DFT results

formula & case & functional & remark & segregation energy from an interstitial site in bulk Mo (negative if bound) (most stable site) [eV] \\
\hline
H at the Σ3 (112)[1-10] symmetric tilt grain boundary in bcc Mo & one solute atom per 0.73 nm² & RPBE & the same calculation in r2SCAN missed its lab check & -0.52 \\